{"formula": "BaSr2AlO", "sg": "Pmmm", "case": "neutral Sr vacancy, 30-atom cell", "xc": "TASK", "electronic DOS in a window of about ±0.4 eV centered on the Fermi energy [states/eV per atom]": 0.634}
{"formula": "Pd8Cu3", "sg": "C2/m, monoclinic", "xc": "DFT-PBEsol", "remark": "without LO-TO splitting", "highest Γ-point phonon frequency [1/cm]": 231}
{"formula": "Hf6AgSb2", "case": "(10-10) slab, ca. 13 Å thick, in the ordered crystal's own setting", "xc": "DFT-r2SCAN", "calculated electronic band gap [eV]": 0.00}
{"formula": "CuAlF6", "sg": "R-3", "xc": "MS-PBEl", "largest atomic spin magnetic moment [μ_B]": 1.208}
{"formula": "Hg3Zn2Te5", "sg": "R3m", "case": "(11-20) surface, 6.7 Å film", "xc": "DFT-HSE06", "calculated minimum vertical band gap [eV]": 1.744}
{"formula": "Hf2MoPt", "sg": "P4/mmm, tetragonal", "case": "neutral vacancy on the Pt sublattice (VPt), 32-atom cell, chemical potentials of the pure elements", "xc": "vdW-DF2", "remark": "doubtful: it includes the strain energy of another functional's geometry", "E_f [eV]": 2.43}
{"formula": "Sc5C", "sg": "R-3m, rhombohedral", "xc": "GAM", "remark": "doubtful: it includes the strain energy of another functional's geometry", "formation energy per atom [eV atom⁻¹]": 0.03}
{"formula": "CaAu2GaAl(100) slab", "sg": "P4/nmm, tetragonal", "case": "4.3 Å slab", "xc": "r2SCAN+SOC", "calculated electronic band gap [eV]": 0.00}
{"formula": "Y5SbBi4(100) slab", "sg": "Immm, orthorhombic", "case": "4.4 Å slab", "xc": "DFT-HSE06", "calculated electronic band gap [eV]": 1.04}
{"formula": "CaRu2Ga3", "sg": "Cmcm, orthorhombic", "case": "Au substitutional on Ru (AuRu), 1/8 substitution", "xc": "DFT-PBEsol", "electronic DOS in a window of about ±0.4 eV centered on the Fermi energy [states/eV per atom]": 0.549}
{"formula": "InAs (indium arsenide)", "case": "neutral vacancy on the In sublattice (VIn), indium-rich, 32 atoms/cell", "xc": "DFT-r2SCAN", "E_f [eV]": 3.98}
{"formula": "Sc4PdGa3(110) slab", "sg": "P4/mmm, tetragonal", "case": "9.4 Å slab", "xc": "DFT-r2SCAN", "electronic DOS in a window of about ±0.2 eV centered on the Fermi energy [states/eV per atom]": 0.720}
{"formula": "SnZnSSe", "sg": "R3m, rhombohedral", "case": "atomically thin sheet, 2-layer slab", "xc": "rSCAN", "electron effective mass [m0]": 0.52}
{"formula": "AuCuInSn3", "sg": "P3m1", "case": "Ga substituting for Sn (site 4 of 6), 1 in 18", "xc": "PET-OMat-S (machine-learned potential)", "substitutional energy [eV]": -0.13}
{"formula": "CrAs2 (chromium diarsenide)", "sg": "C2/m, monoclinic", "xc": "vdW-DF2", "electronic DOS in a window of about ±0.2 eV centered on the Fermi energy [states/eV per atom]": 0.459}
{"formula": "AuCu8(100) slab", "sg": "I4/mmm, tetragonal", "case": "11.6 Å slab", "xc": "DFT-PBEsol", "specific surface energy [J m-2]": 1.80}